First-principles data

BaFe2O4 (barium monoferrite) [I-4, tetragonal] / DFT (PBE) / enthalpy of formation: -1.82 eV per atom
PdPtI4 [R-3, rhombohedral] / HSE06+D3 / enthalpy of formation: -0.17 eV per atom
ZnMnCl4 [I-4] / r2SCAN+U+rVV10 / enthalpy of formation: -1.44 eV per atom
Zn2TcO4 [Imma, orthorhombic] / r2SCANh / enthalpy of formation: -1.68 eV per atom
BHS [P213, cubic] / r2SCAN meta-GGA / enthalpy of formation: -0.33 eV per atom
NaV2O4 [I41/amd, tetragonal] / r2SCAN meta-GGA / enthalpy of formation: -2.47 eV per atom
ThIrBr [P4/nmm] / r2SCAN+rVV10 / enthalpy of formation: -1.27 eV per atom
CsCoCrSe3 [Cmcm, orthorhombic] / r2SCAN+rVV10 / enthalpy of formation: -0.85 eV per atom
Ca4La2Au2Cd [Immm, orthorhombic] / r2SCAN meta-GGA / enthalpy of formation: -0.47 eV per atom
LaCuGa [Pnma, orthorhombic] / r2SCAN meta-GGA / enthalpy of formation: -0.50 eV per atom
Tl2CrBr4 [P4/mmm, tetragonal] / r2SCAN meta-GGA / enthalpy of formation: -0.98 eV per atom
RbNiCrF6 [Imma, orthorhombic] / r2SCAN meta-GGA / enthalpy of formation: -2.86 eV per atom
Li5Mn4O10 [P1] / r2SCAN meta-GGA / enthalpy of formation: -2.20 eV per atom
(C3N3Cl3)(Cl2)2 [Cm, monoclinic] / r2SCAN+D4 / enthalpy of formation: -0.08 eV per atom
KMn3O6 [Cmcm, orthorhombic] / r2SCAN+U / enthalpy of formation: -1.97 eV per atom
ReMn3H2 [P-3m1] / DFT (PBE) / enthalpy of formation: 0.00 eV per atom
Mg2GaB2 [R-3m, rhombohedral] / r2SCAN meta-GGA / enthalpy of formation: -0.14 eV per atom
Ta6AlSn [Pm-3, cubic] / DFT (PBE) / enthalpy of formation: -0.07 eV per atom
Ag2MnO2 [R-3m, rhombohedral] / r2SCAN+rVV10 / enthalpy of formation: -1.18 eV per atom
ZnPtTe2Br2 [P3m1, trigonal] / r2SCAN+rVV10 / enthalpy of formation: -0.66 eV per atom
β-stannous sulfide / DFT (PBE) / enthalpy of formation: -0.44 eV per atom [measured: SnS (Pnma): formation enthalpy -100 kJ/mol (298 K)]
MnRuSi [P-62m, hexagonal] / r2SCAN meta-GGA / enthalpy of formation: -0.56 eV per atom
LiY3Mg3Al2 [P-62m, hexagonal] / DFT (PBE) / enthalpy of formation: -0.25 eV per atom
CsZn2F5 [P-62m, hexagonal] / DFT (PBE) / enthalpy of formation: -2.40 eV per atom
CdTe (cadmium(II) telluride) [P6422, hexagonal] / DFT (PBE) / enthalpy of formation: -0.36 eV per atom [measured: CdTe (F-43m): formation enthalpy -92.5 kJ/mol (single crystal, 298 K)]
LiMgAgC4 [P2/c] / r2SCAN meta-GGA / enthalpy of formation: 0.42 eV per atom
La10Bi5I2 [Cm, monoclinic] / r2SCAN meta-GGA / enthalpy of formation: -1.07 eV per atom
Ba3MgTiSiO8 [Cm] / r2SCANh / enthalpy of formation: -3.25 eV per atom
Cs5SbS4 [P1, triclinic] / r2SCAN+rVV10 / enthalpy of formation: -1.13 eV per atom
KTlLaNbO5 [P4/nmm] / r2SCAN meta-GGA / enthalpy of formation: -2.67 eV per atom
NaMnF4 [P2/c] / r2SCAN meta-GGA / enthalpy of formation: -2.94 eV per atom
KBeH3 [P212121, orthorhombic] / r2SCAN+rVV10 / enthalpy of formation: -0.32 eV per atom